Simulation summary

low-density a-InGaZnO<sub>4</sub> model with ρ = 5.53 g·cm⁻³, O atom (neighbours Ga at 1.82 Å (which has 4 O), Ga at 1.89 Å (3 O), In at 2.06 Å (5 O); 3.01 Å from the defect) at an O vacancy (charge 0; the missing O was bonded to 2 In, 1 Ga and 1 Zn; nearest metals Ga at 1.4 Å, Zn at 1.6 Å, In at 2.5 Å, In at 2.9 Å and Ga at 3.1 Å), 1 eV broadening, energies calibrated against the measured ZnO peak; LAK with a full core hole on r²SCAN geometries (remark: such values missed their lab check; a learned potential made the glass); onset of the O K-edge absorption (where the cross-section reaches 0.25 Mb): 532.29 eV; centroid of the O K-edge absorption (over 528 to 548 eV): 538.59 eV; peak energy of the O K-edge absorption (the only peak): 535.0 eV